hybrid DFT (HSE06) predicts that a Si dangling bond (backed by two O and one Si) with added Cl near the interface of SiO2 on Si(110) (1.4 Å into the amorphous SiO2 from interface 1) (remark: one site in one model) has a total spin magnetic moment (q = 0) of 0.00 Bohr magnetons, a nearest-neighbour distance of the Cl atom (Cl–Si), q = 0 of 2.032 Å and an IAO charge of the Cl atom, charge state 0 of -0.28 e.
hybrid DFT (HSE06) gives WSe₂ (2H, freestanding monolayer, 2% biaxial tension) with O in place of one Se atom (remark: such sites, shapes and spins missed their lab check) an overall spin moment when the charge is 0 of 0.0 Bohr magnetons, a minimum O–W distance for defect charge 0 of 2.07 Å and a Bader charge of the O atom in charge state 0 of -1.17 e.